DFT results

[r²SCAN] rhombohedral CaZrO3 (space group No. 161): net magnetic moment = 0.00 μB/atom
[r²SCAN] tetragonal HgZnGeS4 (space group No. 82): net magnetic moment = 0.00 μB/atom
[r2SCAN+U] monoclinic Ca3Co16AlO32 (space group No. 5) (remark: the magnetic order is undecided): net magnetic moment = 0.06 μB/atom
[r²SCAN] triclinic Ca11Sn(O2)6F12 (space group No. 1): net magnetic moment = 0.00 μB/atom
[HSE06] rhombohedral NaGaO2 (space group No. 166): net magnetic moment = 0.00 μB/atom
[r²SCAN] SrIn2O4 (space group Fd-3m): net magnetic moment = 0.00 μB/atom
[HSE06] orthorhombic GaAl2N3 (space group No. 36): net magnetic moment = 0.00 μB/atom
[r2SCANh] rhombohedral LuSc16In15O48 (space group No. 146): net magnetic moment = 0.00 μB/atom
[r²SCAN] tetragonal Fe6CoGe (space group No. 139): net magnetic moment = 2.25 μB/atom
[r2SCAN+D4] orthorhombic Te2SeO7 (space group No. 31): net magnetic moment = 0.00 μB/atom
[r2SCAN+rVV10] orthorhombic Cs2SnBi2 (space group No. 72): net magnetic moment = 0.00 μB/atom
[HSE06] monoclinic MgHg8Cd7O16 (space group No. 12): net magnetic moment = 0.00 μB/atom
[HSEsol] orthorhombic CsHgSbSe3 (space group No. 36): net magnetic moment = 0.00 μB/atom
[PBEsol] triclinic Ca3NiTi8F40 (space group No. 1) (remark: the magnetic order is undecided): net magnetic moment = 0.04 μB/atom
[r²SCAN] orthorhombic Rb2ZnTe2 (space group No. 72): net magnetic moment = 0.00 μB/atom
[r²SCAN] tetragonal Ho2TaPt9 (space group No. 123) (remark: 4f moments left out): net magnetic moment = 0.00 μB/atom